Crystal  Case  Method  Remark  Shift of the mean ΔBE (O 1s − In 3d) from its value in crystalline In2O3 [eV]  Shift in mean XPS binding energy difference (O 1s − Ga 2p), referenced to crystalline β-phase Ga2O3 [eV]  Shift of the mean ΔBE (O 1s − Zn 2p) from its value in crystalline ZnO [eV]
amorphous In-Ga-Zn oxide (In:Ga:Zn = 10:1:1)  defect-free, quenched sample 7  r²SCAN ΔSCF  such values missed their lab check; a learned potential made the glass  -0.01  -0.40  -0.68